Calculated properties

As measured, AlAs (sphalerite, F-43m) has an electronic permittivity of 8.16 (extrapolated to high frequency). Within DFT-PBEsol, wurtzite aluminum arsenide is found to have a lowest zone-centre optic mode frequency (negative when imaginary) of 67.12 cm-1 and an average ε_∞ of 9.542.